Compound & Case & Functional & Y–S distance (center to ligand) [Å] & S-Y-S bond angle [deg] \\
\hline
gaseous Y(SH)2 & name: bis(sulfanyl)yttrium & ωB97X-D3(BJ) & 2.515 & 128 \\